[r2SCAN+U] BaTiSi3O9 [P-6c2, hexagonal], spin-restricted: density ρ = 3.65 g cm⁻³; vs expt.: BaTiSi3O9 (benitoite, P-6c2): density = 3.68 g/cm³